DFT results

r²SCAN gives the (130) surface of Y3CuO (Cmcm) an electron work function of 3.07 eV.
HSE06 gives Cu2CdGeTe2Se2 (No. 42) a calculated Eg^dir of 0.61 eV.
r²SCAN gives the (001) facet of ZrTaOs (No. 129) a surface formation energy of 1.88 J/m².
r²SCAN gives Pt7Sb (No. 225) a width of the photon-energy range with indefinite permittivity of 0.00 eV, a chroma C* of 6, a lightness L* of 83, a color coordinate a* of -4, a color coordinate b* of 4 and a minimum ħω_p over polarizations of 3.75 eV.
vdW-DF-cx gives Y3IrO (No. 63) a crystallographic density Dx of 7.98 g/cm³ and an electronic density of states at the Fermi level N(EF) of 0.68 per eV per atom.
r2SCAN+rVV10 gives alpha-Al4SiC4 a G-modulus of 136 GPa and a Young's modulus of 326 GPa.
r²SCAN predicts that the (103) facet of Ba3Au4Sn4 (No. 71) has an electron work function of 3.00 eV.
Boltzmann equation in r2SCAN gives AgZn2InTe4 (I-42m) a relative coherence contribution to the lattice thermal conductivity at room temperature (BTE, r2SCAN) of 2.28 %, a κL,max/κL,min at room temperature (r2SCAN, BTE) of 1.06, a lowest directional κL at room temperature (r2SCAN, phonon BTE) of 3.62 W/(m·K), a ⟨Γ/ω⟩ (phonon BTE, r2SCAN, 300 K) of 1.69 % and a directionally averaged lattice contribution to the thermal conductivity at room temperature (DFT, r2SCAN) of 3.8 W/(m·K).